First-principles data

At the DFT-PBE level, a neutral Cr monovacancy in orthorhombic CrTaO4 (space group #65) (biaxial ε∥ = -3% on (001) ≡ {001}_tet, 24 atoms/cell) shows a net spin magnetisation per cell of 6 Bohr magnetons and a maximum site-projected spin moment of 2.540 Bohr magnetons.
According to DFT (LDA), the (010) surface of Zn4S3Se (space group Cm) (7.8 Å film) has an ionisation energy of 6.27 eV.